Calculated properties

| Formula | Case | Functional | Remark | Result |
|---|---|---|---|---|
| amorphous GeSe2 | reaction Ge-Se + H2O → Ge-OH + H-Se of one molecule with one Ge-Se bond, at one 2.4 Å bond picked for a low product, with the attacked Ge bonded to 4 Se, and the leaving Se to 1 Se and 1 Ge at an angle of 108° to the bond | r²SCAN+rVV10 | barely checked against measurements; a learned potential made the glass; probably about 0.2 eV too low, to judge by coupled cluster on molecules; a higher saddle may lie on the way | transition state energy E_TS (referenced to the free gas and pristine glass) 0.78 eV; E_act with respect to the molecule's most favorable state next to the bond 0.99 eV |
| an O vacancy in amorphous In2O3 (in cells of 150 atoms) | 16 sampled sites that can trap electrons, Fermi level at the conduction band minimum | DD-PBE0 | a learned potential made the glass; not checked against measurements | fraction of sites where charge state +2 has the lowest formation energy 100 % |
| amorphous In-Zn-O with In:Zn = 1:2 | In atom (neighbours O at 2.07, 2.08, 2.10 and 2.13 Å; nearest metal Zn at 3.12 Å; 2.37 Å from the defect) at an O vacancy with one H 2.4 Å away (charge 0; as H on metal; the missing O was bonded to 2 In and 1 Zn; the metals nearest to the vacant site are In at 1.8 Å, Zn at 1.8 Å, In at 2.4 Å, In at 3.1 Å and Zn at 3.7 Å) | DFT-r2SCAN | not checked against measurements; a learned potential made the glass; this method's Ga and In couplings were 30 to 70% too small in two measured radicals; the isotropic part lacks core polarization; this form is never the stable one in HSE06 | isotropic part of the ¹¹⁵In hyperfine tensor 62.2 MHz; ¹¹⁵In A-tensor principal value (smallest by absolute value) 59.0 MHz; second-strongest principal hyperfine coupling to the indium-115 nucleus 60.0 MHz; ¹¹⁵In hyperfine interaction along the principal axis of strongest coupling 67.7 MHz |
| the reaction Ir(CH2CHCH2)(CH2CHCH)* → Ir(CH2CHCH2)* + CH2CHCH* on Ir(100) | - | RPBE//rev-vdW-DF2 | - | activation energy from the adsorbed reactant 0.36 eV |